compound  space group  case  functional  remark  result
Bi4Ge3O12  I-43d  point defect Mg(Ge), 1 in every 6 substituted  r2SCAN  -  substitution energy 2.37 eV
Ti7WSn2C4P2  Aem2  two widely spaced dopants  PBEsol  -  density of states within about 0.4 eV of the Fermi level 0.422 states/eV per atom; interaction energy of the pair (negative for attraction) 0.150 eV
MgPbS2  R-3m  (11-20)-oriented surface, thickness t = 7.8 Å  N12  -  ionization potential 4.97 eV
Ti4O5  I4/m  point defect Cd(Ti), 25% Cd-doped  LDA  -  density of states within about 0.4 eV of the Fermi level 0.449 states/eV per atom
HfZr5GaBi2  Amm2  -  MS1  -  formation energy -0.53 eV per atom
Hf5NbRu6  Immm  -  HSE06  -  theoretical band gap 0.00 eV
Cs2Cu2ZrTe4  C222  point defect Hf(Zr), 1 in every 4 substituted  r2SCAN+SOC  doubtful: it includes the strain energy of another functional's geometry  substitution energy 0.23 eV
BaSrBiAt  R3m  -  PET-MAD-S 1.6 (machine-learned potential)  -  lowest optical phonon at the zone centre (negative if imaginary) 36.26 cm⁻¹
Ni4Al  -  (001)-oriented slab, approx. thickness 7 Å, In instead of the outermost Al  PBEsol  -  net magnetic moment 0.24 μB per atom
Ga3P2As  P6_3mc  neutral point defect V(P) (site 1 of 2), 36-atom host supercell  HSE06  doubtful  theoretical widest gap near the Fermi level 0.413 eV; net spin moment of the cell 1 μB
ordered GaP0.25As0.75  Pm  point defect Se(As) (site 5 of 6), 1 in every 12 substituted  PBEsol  doubtful  substitution energy 0.38 eV
Ga3Al5As8  Pmm2  Hg substituting for Ga (site 1 of 2), 1 in 6  HSE06  -  theoretical widest gap near the Fermi level 1.504 eV; theoretical gap between filled and empty levels 0.000 eV
Y3Au2Zn  -  (110) film, about 13 Å thick  r2SCAN  -  density of states within about 0.2 eV of the Fermi level 0.666 states/eV per atom
ordered Cd0.6Zn0.4Te  Cm  -  HSE06  -  volume 32.7 Å³ per atom
YScCTe  P6_3mc  -  PET-OMAD-S (machine-learned potential)  -  formation energy -0.93 eV per atom
Ba2NbN3  C2/c  (001)-oriented surface, thickness t = 19.7 Å  HSE06  -  surface energy 0.67 J/m²
LaIrAl  Pnma  neutral point defect Al(La), 24-atom host supercell  r2SCAN  -  density of states within about 0.4 eV of the Fermi level 0.534 states/eV per atom
Pd6BBi2  Fm-3m  point defect Sn(Bi), 1 in every 8 substituted  MGGAC  -  density of states within about 0.4 eV of the Fermi level 0.523 states/eV per atom
TaMo  P4/nmm  (100) surface, 6.4 Å film  PBEsol  -  surface energy 3.63 J/m²
Zr3ZnP  Cmcm  -  PET-OMAD-S (machine-learned potential)  -  volume 19.5 Å³ per atom
SrIr2Si2  -  (100)-oriented slab, with a thickness of about 8 Å, orientation given in the ordered crystal's own axes  r2SCAN  -  work function 3.75 eV
TaMo3Se2S4Te2  Cm  -  r2SCAN  doubtful: it includes the strain energy of another functional's geometry  formation energy -0.78 eV per atom
CsIn5S8  C2/m  neutral point defect V(S) (site 2 of 4), relative to the pure elements, supercell of 28 atoms  PBEsol  -  formation energy 2.03 eV
La2Pt3Al4Sn  P-4m2  neutral point defect V(Al) (site 3 of 3), 30-atom host supercell  PBEsol  -  density of states within about 0.4 eV of the Fermi level 0.642 states/eV per atom